When ZrSn3Se2S6 in C2/m is calculated with LDA, the energy of mixing from ZrSn3Se8 and ZrSn3S8 in the P-3m1 structure is 8.326 meV/atom.